DFT results

Crystal & Space group & Functional & Result \\
\hline
orthorhombic ordered Cs₂Cd₀.₅Hg₀.₅Br & Amm2, orthorhombic & AM05 & density of states N(E) averaged over approximately EF ± 0.4 eV 0.406 states/eV per atom \\
orthorhombic germanium monoselenide (GeSe) & Cmc2₁, orthorhombic & r2SCAN+D3(BJ) & density of states N(E) averaged over approximately EF ± 0.4 eV 0.082 states/eV per atom; maximum phonon frequency at Γ (simulation cell) 324.5 cm^-1 \\
cubic Ag₄Cu₄BiSb₃ & P-43m, cubic & r²SCAN & density of states N(E) averaged over approximately EF ± 0.4 eV 0.362 states/eV per atom; maximum phonon frequency at Γ (simulation cell) 182.0 cm^-1; energy relative to the composition-weighted average of AgCuSb and AgCuBi in their F-43m forms 0.274 meV/atom \\
monoclinic TaNb₃B₃C & Cm, monoclinic & WC & density of states N(E) averaged over approximately EF ± 0.4 eV 0.331 states/eV per atom \\
cubic Sc₄PS₃ & Pm-3m, cubic & r²SCAN & density of states N(E) averaged over approximately EF ± 0.4 eV 0.438 states/eV per atom; polycrystalline shear modulus in the Voigt-Reuss-Hill approximation 64.51 GPa; Young's modulus (Voigt–Reuss–Hill average) 160.9 GPa; maximum phonon frequency at Γ (simulation cell) 347.1 cm^-1; energy relative to the composition-weighted average of ScS and ScP in their Fm-3m forms -39.56 meV/atom; Poisson's ratio (Hill) 0.247 \\
RhSi2 & Fm-3m & r²SCAN & density of states N(E) averaged over approximately EF ± 0.4 eV 0.299 states/eV per atom; polycrystalline shear modulus in the Voigt-Reuss-Hill approximation 30.08 GPa; Young's modulus (Voigt–Reuss–Hill average) 85.29 GPa; c11 190.6 GPa; c12 164.2 GPa; c44 51.71 GPa \\
rock-salt aluminium arsenide & - & r²SCAN & density of states N(E) averaged over approximately EF ± 0.4 eV 0.353 states/eV per atom \\
monoclinic RhPtCu₂Te₈ & C2/m, monoclinic & WC & density of states N(E) averaged over approximately EF ± 0.4 eV 0.495 states/eV per atom; energy relative to the composition-weighted average of PtCuTe₄ and RhCuTe₄ in their P2/m forms 0.739 meV/atom \\
Lu3ScB8 & P6/mmm & PBEsol & density of states N(E) averaged over approximately EF ± 0.4 eV 0.288 states/eV per atom; polycrystalline shear modulus in the Voigt-Reuss-Hill approximation 188.2 GPa; Young's modulus (Voigt–Reuss–Hill average) 424.5 GPa; c11 464.4 GPa; c12 47.56 GPa; c13 81.77 GPa \\
orthorhombic ordered W₀.₇₅Mo₁.₂₅Ta & Imm2, orthorhombic & r²SCAN & density of states N(E) averaged over approximately EF ± 0.4 eV 0.489 states/eV per atom; maximum phonon frequency at Γ (simulation cell) 238.6 cm^-1; energy relative to the composition-weighted average of WMo₃ and WTa₃ in their Fm-3m forms -103.1 meV/atom \\
In2Al4N3Sb3 & P3m1 & r2SCAN-L & density of states N(E) averaged over approximately EF ± 0.4 eV 0.187 states/eV per atom \\
monoclinic Ta₅Ag & P2/m, monoclinic & BEEF-vdW & density of states N(E) averaged over approximately EF ± 0.4 eV 1.053 states/eV per atom \\